DFT results

a mean-field microkinetic model on r²SCAN+rVV10//rev-vdW-DF2 (worse than guessing on published processes) run on three-step thermal ALD of Mo on the Mo(321) surface with sequential Mo(CO)₆, O₂ and H₂ exposures, doses: 10 Pa for 2 s then 100 Pa for 10 s then 100 Pa for 10 s, with 5 s purges (remark: this model missed its lab check; every site acts as a step edge in the model; the model has no sink for the precursor's carbon, so any that stays limits growth; saturation is unsure, as dense layers rebuild the surface; unlimited, CVD-like growth from an endless supply of gas, with solid C favoured) finished: net areal density of Mo atoms added per cycle at 300 °C = 5000 atoms/nm², net areal density of Mo atoms added per cycle at 400 °C = 49000 atoms/nm²